First-principles data

With DFT (PBEsol), we obtain for the (11-20) surface of GaInAsSb (R3m) (8.8 Å film) a surface energy of 0.41 J/m².